Calculated properties

## corundum-type Ga2O3, Ta replacing Ga, in the growth that favours it most, with chemical potentials relative to the elements of -2.61 eV for Ta and -0.17 eV for Ga
r2SCAN with HSE06 band edges + a polaron self-interaction correction results
remark: not checked against measurements
formation energy with Fermi level at valence band top (charge +1): -1.95 eV

## non-crystalline Al2O3 with 7.2 surface OH groups per square nanometer, reaction MoF6 → MoF5* + F* at a full inhibitor layer of bis(dimethylamino)dimethylsilane (bound by SiMe2(NMe2)2 + H* → SiC4H12N* + C2H7N; 1.8 per nm²), 1.11 nm² cell
HSE06-D3(BJ)//r2SCAN+rVV10 results
remark: not checked against measurements; from a constrained structure, not a true saddle; its electronic state is in doubt; one patch of a glass that a learned potential made; other bonds change too; the slab has a lower form; the top may be a constrained point on the way into the layer
transition-state energy (relative to the separated reactants): -0.15 eV
shift of the transition-state energy by the inhibitor (inhibited less uninhibited surface, each at its best site): 1.72 eV

## non-crystalline SiO2 with 4.1 surface OH groups per square nanometer, reaction O-[C4H12NSi]* + MoO2Cl2 → O-MoOCl2(O[C4H12NSi])* at a full inhibitor layer of bis(dimethylamino)dimethylsilane (bound by SiMe2(NMe2)2 + H* → SiC4H12N* + C2H7N; 2.1 per nm²), less one molecule per cell,, 1.45 nm² cell
rev-vdW-DF2//r2SCAN+rVV10 results
remark: not checked against measurements; from a constrained structure, not a true saddle; one patch of a glass that a learned potential made; the reference layer relaxed to a lower form; the slab has a lower form
transition-state energy (relative to the separated reactants): 1.05 eV
activation barrier (from the adsorbed state): 1.61 eV

## antiparallel-stacked HfSe2 bilayer in the AbC AcB configuration, under a vertical pressure of 8 GPa, sites lettered from the bottom, anions in capitals
rev-vdW-DF2 results
remark: not checked against measurements
electrostatic potential step (vacuum above minus below): 94.9 mV
interlayer shear mode of rigid layers: 25.0 cm-1
interlayer breathing mode of rigid layers: 56.9 cm-1
mean electrostatic potential at the upper layer's atoms minus the lower's: 71.0 mV

## zinc-blende GaP in F-43m, interstitial Ti, with the pure elements as reservoirs
HSE06 results
remark: a lower state may be missing; a hybrid suits this metal reservoir poorly; not checked against measurements
formation energy with Fermi level in mid gap: 1.62 eV
most stable charge with Fermi level in mid gap: 1 e
formation energy with Fermi level at valence band top (charge +3): -0.31 eV
formation energy with Fermi level at valence band top (charge +2): -0.21 eV
formation energy with Fermi level at valence band top (charge +1): 0.49 eV
formation energy with Fermi level at valence band top (charge 0): 2.56 eV

## polar orthorhombic (Pca21) HfO2 with Er on 6.25% of the cation sites and compensating vacancies on 1.56% of the O sites, stress-free, one quasi-random Hf30Er2O63 cell
PBEsol results
remark: not checked against measurements
Hill bulk modulus: 213 GPa
Hill shear modulus: 104 GPa

## monoclinic HfO2 in P21/c, interstitial O next to interstitial O, charge -1, spin 1/2, about C1 symmetry, nucleus: Hf with 8 O at 2.06 to 2.31 Å, 2.09 Å from the atom with the most spin
r2SCAN on HSE06 geometries results
remark: this charge is never the stable one
net spin on the atom (in its Voronoi cell): -0.014 electrons

## (2×1)-reconstructed Ge(100) surface with each dimer atom capped by a single H, etch step (*Ge)2(*GeH)GeF + HF(g) + HF(g) → (*Ge)2GeF2 + *GeH2 + HF(g) (HF breaking the Ge-Ge dimer bond, with a second HF as the proton's relay), 1.28 nm² cell
HSE06-D3(BJ)//r2SCAN+rVV10 with a ωB97M-V cluster correction results
remark: r2SCAN+rVV10 missed its lab check on barriers; a higher saddle may lie on the way
activation barrier (from the adsorbed state): 1.79 eV
transition-state energy (relative to the separated reactants): 0.93 eV
reverse barrier (from the adsorbed products): 1.97 eV

## hydroxylated m-ZrO2(-111) surface (4.5 bridging OH/nm²), reaction O-H* + MoO2Cl2 → O-MoO2Cl* + HCl at a full inhibitor layer of butanethiol (bound by BuSH + OH* → C4H9S* + H2O; 3.0 per nm²), less one molecule per cell,, 1.33 nm² cell, gas at 10 Pa
transition-state theory on rev-vdW-DF2//r2SCAN+rVV10 results
remark: not checked against measurements; from a constrained structure, not a true saddle; the products lie above the transition state; with estimated vibrations
Arrhenius activation energy of the reaction from the adsorbed state (400 °C): 1.26 eV
log10 of the rate constant of the reaction from the adsorbed state in s⁻¹ (400 °C): 3.8
log10 of the reaction probability per collision (400 °C): -0.7

## attack by the O atom of aqueous NH2OH on SiO2 (modeled by the Si(OH)2F-OSiH3 cluster) with rupture of the Si–O bond, 3 further explicit waters, etchant at 1 mol/L, an alternative to the lowest path found, associative path
LC-ωPBE-D3(BJ)/SMD//B3LYP-D4 results
remark: this method missed its lab check
Gibbs energy barrier at 25 °C (largest rise from the reactants or any minimum reached first): 81.6 kJ/mol

## BaMg2Sn2 in P4/nmm, r2SCAN structure
LAK + Boltzmann transport with a constant mean free path results
remark: not checked against measurements
transverse orbital magnetoresistance Δρ/ρ (averaged over three axes, with field times mean free path at 100 T nm): 4.4 %
transverse orbital magnetoresistance Δρ/ρ (averaged over three axes, with field times mean free path at 1000 T nm): 130 %
longitudinal orbital magnetoresistance Δρ/ρ (averaged over three axes, with field times mean free path at 100 T nm): 1.2 %
longitudinal orbital magnetoresistance Δρ/ρ (averaged over three axes, with field times mean free path at 1000 T nm): 7.9 %

## gas-phase reaction Zr(N(CH3)2)4 + SiH3NHSiH3 → Zr(N(SiH3)2)(N(CH3)2)3 + HN(CH3)2, second reactant: a molecular model of an imide bridge; surface modeled: silicon nitride
transition-state theory with Eckart tunneling on r2SCAN-D4//ωB97X-D3(BJ) results
remark: not checked against measurements; overstated, as the saddle lies below the reactants
log10 of the rate constant in cm³ molecule⁻¹ s⁻¹ (100 °C, high-pressure limit): -15.7
log10 of the rate constant in cm³ molecule⁻¹ s⁻¹ (200 °C, high-pressure limit): -15.8
log10 of the rate constant in cm³ molecule⁻¹ s⁻¹ (300 °C, high-pressure limit): -15.8
log10 of the rate constant in cm³ molecule⁻¹ s⁻¹ (400 °C, high-pressure limit): -15.7

## a regular O atom near the interface of amorphous Al2O3 on amorphous InGaZn4O7, 3.8 Å into the amorphous InGaZn4O7 from interface 2, total charge +1, reaction: among the atoms of O-H, a step that breaks Zn-O, Zn-O and O-H and forms Zn-O and O-H
HSE06 + transition-state theory with a kT/h prefactor results
remark: one path at one site in one model; a more direct path may be much lower; not checked against measurements
log10 of the zero-point-corrected forward rate per second (at 125 °C): -0.1
log10 of the zero-point-corrected forward rate per second (at 400 °C): 5.5
log10 of the zero-point-corrected reverse rate per second (at 125 °C): 5.2
log10 of the zero-point-corrected reverse rate per second (at 400 °C): 8.6

## c-C(CH2CH3)CH2CH2CH2CH2CH2/Mo(111)
optB88-vdW//rev-vdW-DF2 results
remark: the same calculation in rev-vdW-DF2 missed its lab check
formation energy (against CH4(g) and H2(g)): 4.77 eV

## hexagonal Pd2Si, r2SCAN structure
HSE06 results
mean Fermi velocity: 9.09 ×10⁵ m/s

## the reaction CH3N(C)CH* → CH3NC* + CH* on Ni(111)
r2SCAN+rVV10//rev-vdW-DF2 results
remark: the same calculation in rev-vdW-DF2 missed its lab check
activation barrier from the adsorbed reactant: 0.44 eV

## NH2⁻ formation from gaseous Zn(NH2)2 by electron-induced ion-pair dissociation, leaving Zn(NH2)⁺
PBE0-D3(BJ)//ωB97X-D3(BJ) results
remark: not checked against measurements
thermochemical threshold energy at 0 K: 10.97 eV

## As dangling bond (backed by one Al, one Ga and one In) with added OH near the interface of Al2O3 on As-terminated In0.5Ga0.5As(001), 0.8 Å into the In0.5Ga0.5As from interface 2, the lower As-terminated (001) face of In0.5Ga0.5As against Al2O3
HSE06 results
remark: one site in one model; shallow levels aren't counted; a lower structure may be missing; the passivant also bonds to other atoms; the passivant doesn't stay bonded at the defect; the defect moves or rebonds away from this site; a nearby site is lower; a lower state of another sort isn't counted
stable charge with the Fermi level at the VBM of In0.5Ga0.5As: 0.00 e
stable charge with the Fermi level at the CBM of In0.5Ga0.5As: -2 e

## isolated Ir adatom on Co(0001)
RPBE results
remark: the same calculation in r2SCAN+rVV10 missed its lab check on metal adatoms
adsorption energy from the free atom (negative if bound): -4.974 eV

## the reaction CCCC* → CCC* + C* on Rh(111)
harmonic transition-state theory on r2SCAN+rVV10//rev-vdW-DF2 results
remark: the same calculation in rev-vdW-DF2 missed its lab check on barriers; the slab's lower magnetic state isn't used
log10 of the forward rate constant in s⁻¹ (200 °C): 0.3
log10 of the forward rate constant in s⁻¹ (300 °C): 2.4
log10 of the forward rate constant in s⁻¹ (400 °C): 4.0
log10 of the backward rate constant in s⁻¹ (300 °C, per site at unit coverages): -1.4

## decomposition of chemisorbed or physisorbed CH3C(CH2)NC(CH3)N to surface-bound CH3C(CH)NC(CH3)N and H on Al/Ni-terminated NiAl(110)
optB88-vdW//rev-vdW-DF2 results
remark: the same calculation in rev-vdW-DF2 missed its lab check
activation barrier from the adsorbed reactant: 0.84 eV

## decomposition of chemisorbed or physisorbed RhCl(PF3) to surface-bound Rh(PF3) and Cl on Al/Rh-terminated RhAl(110)
harmonic transition-state theory on r2SCAN+rVV10//rev-vdW-DF2 results
remark: the same calculation in rev-vdW-DF2 missed its lab check on barriers; the saddle has no imaginary mode on a rigid slab
log10 of the forward rate constant in s⁻¹ (200 °C): 8.4
log10 of the forward rate constant in s⁻¹ (300 °C): 9.1
log10 of the forward rate constant in s⁻¹ (400 °C): 9.6
log10 of the backward rate constant in s⁻¹ (300 °C, per site at unit coverages): 10.2

## H-terminated Si0.75Ge0.25(001)-(2×1), pseudomorphically strained to Si (−1.0%), reaction H* + H* → H2(g) (recombinative desorption) at neighbouring atoms of two dimers in one row (Si-H and Si-H), 2.36 nm² cell
r2SCAN+rVV10 results
remark: one random arrangement of the alloy
zero-point correction to the activation barrier: -0.10 eV
zero-point correction to the reaction energy (to the separated products): -0.16 eV

## bare Ru(0001), reaction HfCp(NMe2)3 → C11H22HfN3* + H* (by C-H scission; HfCp(NMe2)3 = (cyclopentadienyl)tris(dimethylamido)hafnium) at a full inhibitor layer of isopropanol (bound by iPrOH → C3H7O* + ½ H2; 3.8 per nm²), less one molecule per cell,, 1.57 nm² cell
r2SCAN+rVV10 results
remark: an unconfirmed saddle; the inhibitors move aside, over an unknown barrier
reacting C-H distance at the transition state: 1.54 Å
reacting H-Ru distance at the transition state: 1.67 Å
reacting C-Ru distance at the transition state: 2.41 Å